Computed values

Calculations on Zn5MgO6 in P3m1 (biaxial ε∥ = +1.5%, (10-10) plane) with DFT-PBEsol yield a strain energy Es of 2.921 meV/atom and a mean biaxial stress (tension positive) of 2.769 GPa. Calculations on Zn4MgSeTe4 in Imm2 (uniaxial strain ∥ [001]: -2.4%) with DFT-PBE yield a cell volume per atom of 29.0 Å3/atom. With HSEsol, we obtain for ScLuSi2O7 in C2 (+5.4% [010]/[001] shear strain) a calculated lowest direct band-gap energy E_dir of 6.601 eV. With DFT-PBE, we obtain for ZnCdMgSe3 in P3m1 a C13 of 31.31 GPa, a C33 of 85.10 GPa and a C44 of 15.31 GPa.